Q: What does r²SCAN on HSE06 geometries give for Cl on O's site next to Ta on Zr's site in monoclinic ZrO2 (P21/c) (charge +1, spin 1/2, on the O site with 3 Zr at a mean 2.09 Å, about C1 symmetry, nucleus: Zr with 7 O at 2.04 to 2.25 Å, 3.34 Å from the atom with the most spin) (remark: hardly checked against measurements for such a metal; the isotropic part lacks core polarization; in a test radical the isotropic part was over 25% off the all-electron value)?
A: The ⁹¹Zr anisotropic hyperfine coupling constant b (A∥ = a + 2b) is 0.54 MHz.

Q: What does PBEsol on HSE06 geometries give for La on Hf's site next to Mg on Hf's site in HfZrO4 (Pc) (polar orthorhombic phase, Hf and Zr in alternate (001) planes, charge 0, spin 1/2, about C1 symmetry, nucleus: Zr with 7 O at 2.05 to 2.27 Å, 2.09 Å from the atom with the most spin) (remark: a lower, rearranged state exists; the isotropic part lacks core polarization)?
A: The ⁹¹Zr anisotropic hyperfine coupling constant b (A∥ = a + 2b) is 0.41 MHz.